Computed values

Formula; Space group; Theory; Enthalpy of formation [eV/atom]; observed
RuN₃F₂; P1̄; r2SCAN+rVV10; -0.92; -
Bi₂Th; P4/nmm; r2SCAN+rVV10; -0.69; -
GaLi₅N₄; I4̄m2; r2SCAN meta-GGA; -0.47; -
Ga₂RuLi₄; R3̄m; r2SCAN meta-GGA; -0.24; -
Ga₃Se₂S; C2/m; HSE06+D3; -0.67; -
SnBi₂AgTlSe₂S₃; R3m; r2SCAN+rVV10; -0.42; -
Ti₃Bi₃O₁₁; Pn3̄; r2SCAN meta-GGA; -2.31; -
Bi2TeSe2; P-3m1; r2SCAN meta-GGA; -0.34; Bi2TeSe2 (R-3m): formation enthalpy -128 kJ/mol